DFT results

DFT (PBEsol) gives BaSrZrTiO6 [Pmm2, orthorhombic] (remark: doubtful: it includes the strain energy of another functional's geometry) an energy of mixing from Ba2ZrTiO6 and Sr2ZrTiO6 in the P4mm structure of 3.401 meV/atom.
SevenNet-l3i5 (machine-learned potential) gives a two-dimensional structure of GeBi2S2Te2 [R3m, rhombohedral] (1L) (remark: doubtful: it includes the strain energy of another functional's geometry) an energy of formation of -0.2 eV per atom.
DFT (PBE) predicts that Si5C3 [P-43m, cubic] has a density of 2.886 g/cm³, a mean distance to the nearest neighbour of 1.998 Å, a lattice constant a of 4.665 Å, a mean distance from Si to its 4 nearest neighbours of 2.057 Å and a mean distance from C to its 4 nearest neighbours of 1.971 Å.
DFT (PBE) gives B2 AuZn [Pm-3m] a density of states within about 0.4 eV of the Fermi level of 0.239 states/eV per atom.